* Sr(111)–baddeleyite-structured ZrO2(−111) interface: r2SCAN+rVV10 interfacial distance 1.62 Å
* Rh(001)–HfSiO4(101) interface: r2SCAN+rVV10 interfacial distance 2.05 Å